Simulation summary

Formula; Space group; Case; Theory; Remark; Result
cubic MgPt2; Fd-3m; -; DFT-PBEsol; doubtful; density of states within about 0.2 eV of the Fermi energy 0.701 states/eV per atom
1T-titanium ditelluride; P-3m1; under uniaxial strain of +2.4% in the [1-100] direction; revPBE; -; "density of states within about 0.2 eV of the Fermi energy 0.470 states/eV per atom; average Fermi velocity 4.407 10⁵ m/s"
orthorhombic ZrNbSi2; Pmmm; at 7.5 GPa; DFT-r2SCAN; -; density of states within about 0.2 eV of the Fermi energy 0.498 states/eV per atom
tetragonal Co2HfSi2; I4/mmm; -; DFT-PBEsol; -; density of states within about 0.2 eV of the Fermi energy 0.506 states/eV per atom
tetragonal barium iron niobate; P4/mmm; (110) biaxial strain, ε = +0.8%; LAK; -; "density of states within about 0.2 eV of the Fermi energy 0.096 states/eV per atom; spin polarization near the Fermi level -36.15 %; highest spin magnetic moment among all atomic sites 4.091 μB"
VPd3Ni2SiGe2; Pm; -; revTPSS; -; "density of states within about 0.2 eV of the Fermi energy 0.608 states/eV per atom; spin polarization near the Fermi level -19.36 %; highest spin magnetic moment among all atomic sites 1.203 μB"
trigonal InB2As3; P3m1; -; DFT-PBEsol; -; "density of states within about 0.2 eV of the Fermi energy 0.312 states/eV per atom; elastic modulus C11 152.4 GPa; elastic modulus C12 39.05 GPa; elastic modulus C13 40.93 GPa; elastic modulus C33 7.91 GPa; elastic modulus C44 -8.78 GPa"
rhombohedral Ni2Ti2As3F3; R3; -; DFT-PBEsol; -; density of states within about 0.2 eV of the Fermi energy 0.694 states/eV per atom
tetragonal FeCo3; P4/mmm; (001) biaxial strain, ε = +1%; DFT-PBEsol; -; "density of states within about 0.2 eV of the Fermi energy 1.075 states/eV per atom; average Fermi velocity 3.255 10⁵ m/s; spin polarization near the Fermi level -59.19 %; highest spin magnetic moment among all atomic sites 2.452 μB; strain energy 1.661 meV atom⁻¹; mean in-plane normal stress in the tension-positive convention 2.376 GPa"
trigonal PbSi4C3Ge2; P3m1; -; optB86b-vdW; -; density of states within about 0.2 eV of the Fermi energy 0.175 states/eV per atom
cubic Rb2KVF6; Fm-3m; -; LAK; -; "density of states within about 0.2 eV of the Fermi energy 0.757 states/eV per atom; spin polarization near the Fermi level 100 %; highest spin magnetic moment among all atomic sites 1.869 μB"
trigonal SrCa2CO; P3m1; -; DFT-PBE; -; density of states within about 0.2 eV of the Fermi energy 0.896 states/eV per atom
hexagonal TiCu; P-6m2; at 3 GPa; WC; -; "density of states within about 0.2 eV of the Fermi energy 1.115 states/eV per atom; average Fermi velocity 2.829 10⁵ m/s"
monoclinic RuNi3Ge3Si; Pm; (001) biaxial strain, ε = +1.2%; DFT-PBE; -; "density of states within about 0.2 eV of the Fermi energy 0.322 states/eV per atom; strain energy 2.952 meV atom⁻¹; mean in-plane normal stress in the tension-positive convention 2.867 GPa"
monoclinic Ga2AlInAsBi3; Cm; -; DFT-PBE; doubtful; density of states within about 0.2 eV of the Fermi energy 0.069 states/eV per atom
PtNi2; I4/mmm; -; DFT-PBE; -; "density of states within about 0.2 eV of the Fermi energy 1.582 states/eV per atom; average Fermi velocity 2.823 10⁵ m/s; spin polarization near the Fermi level -70.33 %; highest spin magnetic moment among all atomic sites 0.708 μB; polarization-averaged intraband plasma energy 6.653 eV; Drude ħω_p (ab-plane component) 6.852 eV"
monoclinic ordered PtSi0.25Ge0.75; Pm; (100) biaxial strain, ε = -0.5%; DFT-r2SCAN; -; density of states within about 0.2 eV of the Fermi energy 0.219 states/eV per atom
half-Heusler MgAuSn; F-43m; -; DFT-PBEsol; -; "density of states within about 0.2 eV of the Fermi energy 0.339 states/eV per atom; average Fermi velocity 10.09 10⁵ m/s; polarization-averaged intraband plasma energy 6.624 eV; bulk resistivity × MFP, directional mean 12.09 10⁻¹⁶ Ω m²"
trigonal Ta2Mo; P-3m1; in the W2Mo lattice; optB88-vdW; -; "density of states within about 0.2 eV of the Fermi energy 0.837 states/eV per atom; average Fermi velocity 4.984 10⁵ m/s"
cubic AgPb3; Pm-3m; -; DFT (LDA); -; density of states within about 0.2 eV of the Fermi energy 0.584 states/eV per atom
FeB-type titanium monosilicide; Pnma; under uniaxial strain of +1.6% in the [010] direction; DFT-r2SCAN; -; "density of states within about 0.2 eV of the Fermi energy 0.275 states/eV per atom; strain energy 2.467 meV atom⁻¹; longitudinal stress in uniaxial tension (+) or compression (−) 3.606 GPa"
cubic PtHg2; Fm-3m; -; DFT (LDA); -; "density of states within about 0.2 eV of the Fermi energy 0.330 states/eV per atom; average Fermi velocity 10.58 10⁵ m/s"
LuFe2B2; I4/mmm; -; LDA (VWN); -; "density of states within about 0.2 eV of the Fermi energy 0.713 states/eV per atom; spin polarization near the Fermi level -27.79 %; highest spin magnetic moment among all atomic sites 1.325 μB"
rhombohedral Bi2RuFeO6; R3; -; vdW-DF-cx; -; "density of states within about 0.2 eV of the Fermi energy 0.613 states/eV per atom; spin polarization near the Fermi level 30.90 %; highest spin magnetic moment among all atomic sites 3.551 μB"